InGaZnO4 quenched into the amorphous state at 270 K ps⁻¹, O atom (bonded to 1 In, 1 Ga and 1 Zn; to 1 In, 2 Ga and 1 Zn without the defect; 2.38 Å from the defect) at an O vacancy (charge +2; the missing O was bonded to 1 In, 1 Ga and 2 Zn; nearest metals Zn at 1.6 Å, In at 2.3 Å, Zn at 2.3 Å, Ga at 2.7 Å and In at 3.4 Å) by LAK on r2SCAN geometries (remark: such values missed their lab check; a learned potential made the glass) => quadrupole coupling C_Q of ¹⁷O 4.63 MHz